DFT results

Ge2Sb2Se2Te2S (Cm) was studied in r2SCAN (remark: doubtful: it includes the strain energy of another functional's geometry), where its mixing enthalpy with respect to Cm Ge<sub>2</sub>Sb<sub>2</sub>Se<sub>2</sub>Te<sub>3</sub> and Cm Ge<sub>2</sub>Sb<sub>2</sub>Se<sub>2</sub>S<sub>3</sub> equals 26.86 meV atom⁻¹.